Computed values

r2SCAN gives zinc blende Si0.5Ge0.5 a V/N of 21 Å³/atom.

PBEsol gives Nb substituting for W (NbW) in ordered W0.5Mo0.5O3 (P4cc) (1-in-4 replacement) a theoretical HOMO-LUMO energy gap ΔEHL of 0.000 eV.